DFT results

formula	symmetry	case	functional	remark	result
wurtzite gallium nitride	P6_3mc, #186	Li–vacancy defect pair (Li_{Ga}–V_{N}), N↑ − N↓ equivalent to 1 μB at q = 0 and 0 μB at q = -1, higher-lying local minimum at q = -1	r²SCAN + one-dimensional multiphonon theory with HSE06 coupling	one charge is never the lowest (negative U); such values missed their lab check badly, and real capture can be far faster	electron-capture cross section of the 0 charge state at 300 K, direct multiphonon process 1.3e-15 cm²
monoclinic hafnium oxide	P2_1/c, #14	Nb–vacancy defect pair (Nb_{Hf}–V_{O}), O site type: 3 × Hf at mean 2.08 Å, spin polarization 1 μB at q = +2 and 0 μB at q = +1	r²SCAN + one-dimensional multiphonon theory with HSE06 coupling	other routes probably dominate; depends on where the coupling is taken; such values missed their lab check badly, and real capture can be far faster	electron-capture cross section of the +2 charge state at 300 K, direct multiphonon process 7.1e-16 cm²
4H-SiC	P63mc	interstitial C, net spin 0 μB at charge +2 and 1 μB at charge +1	DD-r²SCAN + one-dimensional multiphonon theory with HSE06 coupling	such values missed their lab check badly, and real capture can be far faster	hole capture cross section by direct multiphonon emission at 300 K for the defect in charge state +1 3.3e-19 cm²